r2SCAN's harmonic phonons, and in part a learned potential's expansion of a structure that it relaxed and DFT didn't run on CaSeO3 (P21/c) finished: zero-point shift of the gap, with r2SCAN's phonons = -679 meV, shift of the gap at 300 K from the static crystal's, with r2SCAN's phonons = -913 meV, change of the gap with temperature near 300 K, with r2SCAN's phonons = -1.326 meV/K